{"formula": "aqueous [In(NH2OH)(OH)(H2O)4]²⁺", "case": "octahedral, singlet, ligand bound by 1 O on N, protonated at amine N; ligand, in any protonation state: hydroxylamine", "xc": "ωB97M-V/SMD//B3LYP-D4 with no outer waters", "HOMO energy [eV]": -10.799, "LUMO energy (may be a diffuse state) [eV]": 0.002, "continuum solvation energy [kJ/mol]": -923.2, "dipole moment (about the center of mass) [D]": 5.20}
{"formula": "amorphous InGaZnO4 with 6.9 OH groups/nm²", "case": "Cl atom (bonded to Ti; accepting an H bond from O; one of 3 alike) of intact adsorbed TiCl4, coverage 0.86 per nm²", "xc": "r²SCAN+rVV10", "remark": "one small patch, and a learned potential made the glass; the surface is metastable, as it has a lower form; a bond of the surface opens", "bond length Cl-Ti [Å]": 2.27, "hydrogen-bond length from H to its acceptor (accepted from O) [Å]": 2.55, "height above the adsorbate-free surface's top heavy atom [Å]": 2.7}
{"formula": "La-doped wurtzite AlN with La on 16.7% of cation sites", "case": "(0001) film at -1% biaxial strain, one quasi-random Al40La8N48 cell", "xc": "DFT-PBEsol", "remark": "the same calculation in r2SCAN+rVV10 missed its lab check", "optical permittivity perpendicular to c": 5.64, "optical permittivity along c": 5.80}
{"formula": "superlattice of alternating (111) layers of perovskite SrTiO3 and SrSnO3", "case": "1 and 1 cation planes in turn, stress-free, space group P21/c, pseudocubic axes a ≤ b ≤ c", "xc": "DFT-PBEsol", "remark": "the same calculation in PBEsol on the r2SCAN+rVV10 structure missed its lab check", "optical permittivity along a": 5.01, "optical permittivity along b": 5.03, "optical permittivity along c": 5.03}
{"formula": "amorphous Si3N4 with 4.3 NH2 and 4.3 NH per nm²", "case": "WOCl4 adsorbed, 1.16 nm² cell", "xc": "optB88-vdW//r²SCAN+rVV10", "remark": "not checked against measurements; includes a surface proton's move; one patch of a glass that a learned potential made; the slab has a lower form", "molecular adsorption energy (negative if bound) [eV]": -1.97}
{"formula": "amorphous gallium zinc oxide with an atomic Ga:Zn ratio of 1:1", "case": "Ga atom (bonded to 4 O; 3.92 Å from the defect) at an O vacancy holding one H (charge -1; as H on metal; the missing O was bonded to 2 Ga and 2 Zn; nearest metals Zn at 1.9 Å, Ga at 2.1 Å, Ga at 2.1 Å, Zn at 2.2 Å and Zn at 3.2 Å)", "xc": "DFT-r2SCAN", "remark": "such values missed their lab check; a learned potential made the glass; metals trap two of the electrons, and in HSE06 such forms are almost never as stable as charge +1", "quadrupole coupling C_Q of ⁷¹Ga [MHz]": 14.8, "field-gradient asymmetry η": 0.59}
{"formula": "glassy In2O3", "case": "In atom (with a share of the trapped electrons; neighbours O at 2.14, 2.14, 2.16 and 2.45 Å; nearest metal In at 2.88 Å; 3.1 Å from the defect) at interstitial H (charge -1; as a hydroxyl; nearest metals In at 2.4 Å, In at 2.5 Å, In at 2.6 Å, In at 2.8 Å and In at 3.1 Å)", "xc": "DFT-r2SCAN", "remark": "not checked against measurements; a learned potential made the glass; the structure isn't a minimum in HSE06; metals trap two of the electrons, and in HSE06 such forms are almost never as stable as charge +1; includes a lasting rearrangement of the glass; without the cell's charged background, about 0.2 eV higher per unit of positive charge; with the core hole its sign may differ", "initial-state In 1s binding-energy shift (relative to its element's mean in the defect-free film) [eV]": 0.64, "initial-state In 1s binding-energy shift (relative to the same atom without the defect) [eV]": 0.59}
{"formula": "beta-Ga2O3", "sg": "C2/m", "case": "Zr on Ga's site, charge +1, on the Ga site with 6 O at 1.94 to 2.07 Å", "xc": "DFT-r2SCAN", "Bader charge of Ga (mean over 2 atoms 3.3 Å from the defect's centre) [e]": 1.92, "Bader charge of Ga (mean over 2 atoms 3.4 Å from the defect's centre) [e]": 1.91}